Computed values

HfO2 in Pca21, La on Hf's site next to N on O's site, charge 0, at a 4-fold site of O, C1 symmetry, atom: the defect's N, with 1 O, 3 Hf and 1 La as neighbours / r²SCAN (remark: the structure may be metastable in r2SCAN) / single-atom spring constant k_max along the stiffest direction with all other atoms clamped: 25.7 eV/Å² / intermediate principal value of the onsite force-constant tensor Φii (all other atoms clamped): 20.1 eV/Å² / smallest eigenvalue of the on-site force-constant matrix with all other atoms held fixed: 10.1 eV/Å²
β-Ga2O3 in C2/m, Be on Ga's site next to S on O's site, charge +1, at a 4-fold site of Ga and a 3-fold site of O, C1 symmetry, atom: the defect's S, with 1 O, 1 Be and 2 Ga as neighbours / r²SCAN / single-atom spring constant k_max along the stiffest direction with all other atoms clamped: 22.5 eV/Å² / intermediate principal value of the onsite force-constant tensor Φii (all other atoms clamped): 16.6 eV/Å² / smallest eigenvalue of the on-site force-constant matrix with all other atoms held fixed: 10.5 eV/Å²
zinc-blende ZnS in F-43m, Al on Zn's site next to interstitial H, charge 0, C3v symmetry, atom: the defect's Al, with 1 H and 4 S as neighbours / r²SCAN / single-atom spring constant k_max along the stiffest direction with all other atoms clamped: 12.1 eV/Å² / intermediate principal value of the onsite force-constant tensor Φii (all other atoms clamped): 12.1 eV/Å² / smallest eigenvalue of the on-site force-constant matrix with all other atoms held fixed: 11.2 eV/Å²